## L12 Pt₃Ti
MACE-MPA-0 (machine-learned potential) results
bulk modulus K: 251 GPa

## SnGe2S3 [P3m1]
DFT (PBE) results
bulk modulus K: 37 GPa

## LaAs [F-43m]
DFT (LDA) results
bulk modulus K: 48 GPa
experimental value: LaAs (Fm-3m): bulk modulus = 92 GPa

## ordered HgS₀.₄Se₀.₄Te₀.₂ [I-4m2]
PET-OMat-S (machine-learned potential) results
bulk modulus K: 42 GPa